Calculated properties

Q: What does MACE-MPA-0 (machine-learned potential) give for a (010)-oriented lead sulfite surface (P2₁/m, no. 11) (8.0 Å thick film)?
A: The surface energy is 0.26 J/m².

Q: What does DFT (LDA) give for a slab model of the (112̄0) surface of cadmium sulfide (slab thickness of about 8 Å)?
A: The ionization potential (IP) is 6.34 eV.

Task: estimate the PBE+D3(BJ) result for an ultrathin sheet of ordered Hf₀.₅Zr₀.₅SSe (Cm, no. 8) (thickness 1 layer) (remark: doubtful).
Answer: electron band mass 0.36 m_0

Q: What does HSE06@PBE give for a (112̄0)-oriented CuPt-ordered InP₀.₅As₀.₅ surface (6.3 Å thick film)?
A: The calculated bandgap is 1.12 eV.

Q: What does DFT (LDA) give for an ultrathin sheet of ordered In₀.₅Ga₀.₅Se (P3m1, no. 156) (3 layers thick)?
A: The calculated lowest direct bandgap is 0.694 eV.

Q: What does SevenNet-l3i5 (machine-learned potential) give for InGaS₃ (R32, no. 155)?
A: The formation energy from the elements is -0.48 eV per atom.

Q: What does DFT-PBEsol give for PdIr3Si4 (Pm)?
A: The a is 5.468 Å, the length of lattice vector b is 3.386 Å, the lattice parameter c is 6.143 Å, the mass density is 11.61 g/cm³, the average nearest-neighbor distance is 2.401 Å and the average bond length from Ir to its 10 closest atoms is 2.634 Å.

Task: estimate the DFT-r2SCAN result for Hf substituting for Ti (site 1 of 2) in Ti2TaNbRu4 (P4/mmm) (12.5% Hf).
Answer: electronic density of states near the Fermi level (within about 0.4 eV) 0.736 states/eV per atom

Task: estimate the DFT-PBEsol result for monoclinic InGaO3 (C2/m).
Answer: shortest interatomic distance 1.832 Å

Task: estimate the DFT-PBE result for a (010)-oriented SiCO₄ surface (Cc, no. 9) (7.8 Å thick film).
Answer: calculated lowest direct bandgap 5.646 eV

Q: What does DFT-PBEsol give for Heusler TiRu2Al (Fm-3m)?
A: The a is 6.024 Å.

Q: What does LAK give for ordered LiZnAs₀.₇₅P₀.₂₅ (P4̄3m, no. 215)?
A: The hole effective mass (harmonic mean over directions) is 0.228 m_0.